Calculated properties

Al diffusion along the coincidence interface of Cu(111) with C-terminated 3C-SiC(-1-1-1), 13:9 surface unit cells, twist angle 13.9°, in-plane strain in SiC of -1.4% and -1.4% by PBEsol (remark: the same calculation in r2SCAN missed its lab check; an idealized interface) -> segregation energy, E_seg, with respect to the most stable bulk site in Cu (negative for attraction) -0.32 eV
hexafluorobutadiene adsorbed on Ru(0001), with a quarter layer of O in hcp hollows (2×2), coverage 0.99 per nm², intact by r²SCAN+rVV10 (remark: at best metastable, as a reacted form is lower in r2SCAN+rVV10; a bond of the surface opens) -> minimum C-Ru distance between adsorbate C and surface Ru 2.10 angstrom, minimum C-O distance between adsorbate C and surface O 1.35 angstrom, largest change in C–C bond distance upon adsorption 0.213 angstrom, largest change in d(C–F) from the free to the adsorbed molecule 0.066 angstrom
As-doped oxide etching by H3PO4(aq) (cluster SiF3-OAs(OH)2, Si-O bond broken), plus 3 explicit H2O, etchant conc. 1 M, proceeding associatively by ωB97M-V/C-PCM//B3LYP-D4 (remark: this method missed its lab check; in ωB97M-V/SMD it lies below a neighboring minimum, so is no barrier from that side; a structure keeps a stray imaginary mode) -> ΔG(separated reactants → H-transfer TS3) at 25 °C 30.3 kJ/mol
interstitial oxygen in amorphous indium gallium zinc oxide (In:Ga:Zn = 4:2:3), at the position where it settles into a peroxide moiety at charge 0, one O bridging In atoms at 2.11 and 2.29 Å, the other bridging In atoms at 2.17 and 2.21 Å by HSE06 (relaxed in HSE06) (remark: a learned potential made the glass; not checked against measurements, and a related check on crystals missed; one site in one model) -> effective U parameter (correlation energy) -0.54 eV
SiF4 adsorbed on bare Si(100), with buckled dimers (p(2×2)), coverage 0.85 per nm², intact by ωB97M-V//r²SCAN+rVV10 (remark: the same calculation in r2SCAN+rVV10 missed its lab check; at best metastable, as a reacted form is lower in r2SCAN+rVV10) -> adsorption energy E_ads (negative = exothermic) -0.36 eV
aqueous reaction HF + H8OSi4 (SMILES O[SiH]1[SiH2][SiH2][SiH2]1) → SiHF(OH)(SiH2SiH2SiH3), purely implicit solvation in pure water, undissociated molecules at 1 M by PBE0-D3(BJ)/SMD//B3LYP-D4 (remark: checked against only a few measurements; the continuum hydrates HF too weakly) -> Gibbs free energy change for the reaction at 25 °C -140.9 kJ/mol
amorphous In-Ga-Zn oxide (In:Ga:Zn = 5:1:6), O atom (bonded to 4 Zn at 1.90 to 2.03 Å), defect-free, quenched sample 2 by LAK on r²SCAN geometries (remark: such values missed their lab check; a learned potential made the glass) -> ¹⁷O NMR quadrupolar coupling parameter C_Q -3.45 MHz
gas-phase reaction BH3(SMe2) → BH3 + Me2S by ωB97M-V//PBE0-D3(BJ) (remark: this method missed its lab check) -> ΔH_diss(298 K) of the bond 107.7 kJ/mol, G(products) − G(reactants) at 298 K and 1 bar 65 kJ/mol, G(products) − G(reactants) at 500 K and 1 bar 36 kJ/mol, G(products) − G(reactants) at 700 K and 1 bar 8 kJ/mol